Computed values

We ran harmonic transition-state theory on optB88-vdW//rev-vdW-DF2 on CCH2CH2CCCHCHC* dissociation into CCH2CH2C* and CCHCHC* on N-precovered Ir(111) (3.9 N/nm²) (slab area 1.03 × 10⁻¹⁴ cm² per cell) (remark: the same calculation in rev-vdW-DF2 missed its lab check on clean surfaces' barriers) and found that its 200 °C forward rate constant, log10(k/s⁻¹) is -4.4, its 300 °C forward rate constant, log10(k/s⁻¹) is -1.3, its 400 °C forward rate constant, log10(k/s⁻¹) is 0.8 and its log10 kb (s⁻¹ per site, unit coverages) at 300 °C is 0.4.
We ran harmonic transition-state theory on RPBE//rev-vdW-DF2 on the reaction Al(CH3CH(CH2)CH3)* + H* → Al* + CH3CH(CH3)CH3* on Al-terminated NiAl(100) and found that its lg(kf/s⁻¹) at 200 °C, site-normalised, unit coverages is -7.4, its lg(kf/s⁻¹) at 300 °C, site-normalised, unit coverages is -3.9, its lg(kf/s⁻¹) at 400 °C, site-normalised, unit coverages is -1.4 and its log10 kb (s⁻¹ per site, unit coverages) at 300 °C is -0.7.
We ran harmonic transition-state theory on r2SCAN+rVV10//rev-vdW-DF2 on the reaction Si2H6* → SiH3SiH2* + H* on Si-terminated Mo3Si(110) precovered with 17.0 O per nm² (1.35 nm² cell) (remark: the same calculation in rev-vdW-DF2 missed its lab check on clean surfaces' barriers; the surface itself rearranges; the layer rearranges into a lower form than its reference; it may split as it lands; the layer has a lower arrangement that the search missed; the barrier may be too high, as the path starts above the reactants' lowest state; counts from the reactant's rearranged layer; the top may be too high, as its layer is in a higher form than the reactant's; the search may have missed a lower arrangement of the layer; may include a further rebuilding of the surface) and found that its 200 °C forward rate constant, log10(k/s⁻¹) is -36.0, its 300 °C forward rate constant, log10(k/s⁻¹) is -27.5 and its 400 °C forward rate constant, log10(k/s⁻¹) is -21.6.
We ran harmonic transition-state theory on rev-vdW-DF2 on the reaction Ni(CH2CHCH2)(Cp)* → Ni(CH2CHCH)(Cp)* + H* on Si-terminated NiSi2(111) precovered with 5.2 CH3 per nm² (slab area 1.15 × 10⁻¹⁴ cm² per cell) (remark: this method missed its lab check on clean surfaces' barriers; may be too fast, as any rise to the separated fragments isn't counted) and found that its 200 °C forward rate constant, log10(k/s⁻¹) is 1.9, its 300 °C forward rate constant, log10(k/s⁻¹) is 3.9, its 400 °C forward rate constant, log10(k/s⁻¹) is 5.4 and its log10 of the reactive sticking coefficient at 300 °C, neglecting site blocking by the layer is -9.4.
When the elementary step SiH2I2(ads) → SiH2I(ads) + I(ads) on CsCl-structured RuSi(110) terminated by both Ru and Si, at CO precoverage of 6.2 nm⁻² (slab area 0.97 × 10⁻¹⁴ cm² per cell) is calculated with harmonic transition-state theory on r2SCAN+rVV10//rev-vdW-DF2 (remark: the same calculation in rev-vdW-DF2 missed its lab check on clean surfaces' barriers; it may split as it lands; the saddle has no imaginary mode on a rigid slab), the 200 °C forward rate constant, log10(k/s⁻¹) is -0.4, the 300 °C forward rate constant, log10(k/s⁻¹) is 1.8 and the 400 °C forward rate constant, log10(k/s⁻¹) is 3.4.
We ran harmonic transition-state theory on r2SCAN+rVV10//rev-vdW-DF2 on Al(C2H5)2Br(ads) → Al(C2H5)2(ads) + Br(ads) on Al-terminated D023-ZrAl3(110) (remark: the same calculation in rev-vdW-DF2 missed its lab check on barriers; a reactant or product has no intact minimum) and found that its 200 °C forward rate constant, log10(k/s⁻¹) is 11.7, its 300 °C forward rate constant, log10(k/s⁻¹) is 11.8, its 400 °C forward rate constant, log10(k/s⁻¹) is 11.8 and its reactive sticking coefficient at 300 °C (log10) is 0.0.
We ran harmonic transition-state theory on optB88-vdW//rev-vdW-DF2 on the reaction Ru(dmpd)2* + O* → Ru(dmpd)* + CH3C(CH2)CHC(CH3)CH2O* on Ru(10-11) (dmpd: 2,4-dimethylpentadienyl) (remark: the same calculation in rev-vdW-DF2 missed its lab check on barriers; the path may rise further; a lower path, on which other bonds change too, may exist; only an estimate, as no saddle converged) and found that its lg(kf/s⁻¹) at 200 °C, site-normalised, unit coverages is 6.4, its lg(kf/s⁻¹) at 300 °C, site-normalised, unit coverages is 7.5, its lg(kf/s⁻¹) at 400 °C, site-normalised, unit coverages is 8.3 and its log10 kb (s⁻¹ per site, unit coverages) at 300 °C is -14.0.
We ran harmonic transition-state theory on optB88-vdW//rev-vdW-DF2 on the dissociation CH3OH* → CH2OH* + H* on the Mo(110) surface precovered with 1.1 toluene molecules per nm² (slab area 1.75 × 10⁻¹⁴ cm² per cell) (remark: the same calculation in rev-vdW-DF2 missed its lab check on clean surfaces' barriers) and found that its 200 °C forward rate constant, log10(k/s⁻¹) is 5.1, its 300 °C forward rate constant, log10(k/s⁻¹) is 6.3, its 400 °C forward rate constant, log10(k/s⁻¹) is 7.1 and its log10 kb (s⁻¹ per site, unit coverages) at 300 °C is 3.4.